r²SCAN+rVV10 run on C12H11F3N6 (P-1) finished: formation energy = -0.2 eV per atom
r²SCAN+rVV10 run on FrCuUS₃ (Cmcm, #63) finished: formation energy = -1.5 eV per atom
r²SCAN+U+rVV10 run on Tl₂BaMoCl₈ (P2/m, #10) finished: formation energy = -1.5 eV per atom
r2SCAN run on NiPd₈Au₂ (P1̄, #2) finished: formation energy = 0.0 eV per atom
r2SCAN run on Ca₁₃Y₆F₄₃ (R3, #146) finished: formation energy = -4.3 eV per atom
r²SCAN+rVV10 run on K₂CuCrSe₄ (Fddd, #70) finished: formation energy = -0.8 eV per atom
r2SCAN run on Cs₂K₄Cu₂O₅ (C2/m, #12) finished: formation energy = -1.2 eV per atom
r2SCAN run on Sr₃Rh₂P (R3̄c, #167) finished: formation energy = -0.7 eV per atom
r²SCAN+U+rVV10 run on K₂LiCu₂Cl₆ (C2/m, #12) finished: formation energy = -1.5 eV per atom
r2SCAN run on Ca4SnAs (P4/mmm) finished: formation energy = -0.9 eV per atom
r²SCAN+rVV10 run on BaLa₂Se₃ (P3̄m1, #164) finished: formation energy = -2.3 eV per atom
r2SCAN run on Sc₄Ge₂Sb (I4̄2d, #122) finished: formation energy = -0.9 eV per atom
r2SCAN run on Sc4SnGeN2 (P-6m2) finished: formation energy = -1.4 eV per atom
r²SCAN+rVV10 run on RbCuS (Pnma, #62) finished: formation energy = -0.8 eV per atom
r2SCAN run on SrPdPtGa5 (Imm2) finished: formation energy = -0.6 eV per atom
r2SCAN run on Ba₄MgGe₂N₆ (Fddd, #70) finished: formation energy = -0.8 eV per atom
r²SCAN+rVV10 run on C8H30N4O24Sc2 (P-1) finished: formation energy = -0.8 eV per atom
r2SCAN run on Cs₂ReF₇ (C2/c, #15) finished: formation energy = -2.8 eV per atom
r2SCAN run on Ca2InSbO6 (C2/m) finished: formation energy = -2.4 eV per atom
r²SCAN+rVV10 run on K₃Ca₂SnCl₉ (P3̄m1, #164) finished: formation energy = -2.2 eV per atom
r²SCAN+rVV10 run on MgHSe (C2/m, #12) finished: formation energy = -0.9 eV per atom
r2SCAN run on Sc₂ZrIn (P4/mmm, #123) finished: formation energy = -0.3 eV per atom
r2SCAN run on ZnHf₄N₃ (P6₃/mmc, #194) finished: formation energy = -1.5 eV per atom
r2SCAN run on MnRhCuAu (I4̄m2, #119) finished: formation energy = -0.2 eV per atom
r2SCAN run on Sr₂MgNpS₅ (Cmc2₁, #36) finished: formation energy = -2.1 eV per atom
r2SCAN run on Y₃Au₂Ge₄ (C2/m, #12) finished: formation energy = -0.8 eV per atom
r2SCAN run on TaNbWMo (P4mm) finished: formation energy = -0.1 eV per atom
r²SCAN+rVV10 run on C6H16Cl2CuN8O2S2 (P21/c) finished: formation energy = -0.3 eV per atom
r2SCAN run on Zr₃Cu₂Al (P4/mmm, #123) finished: formation energy = -0.2 eV per atom
r2SCAN run on CaLaRh₂Al₄ (Amm2, #38) finished: formation energy = -0.8 eV per atom
r2SCAN run on Y₃AuO (Cmcm, #63) finished: formation energy = -1.7 eV per atom
r²SCAN+rVV10 run on C₃₂H₃₇BrO₅ (P1, #1) finished: formation energy = -0.2 eV per atom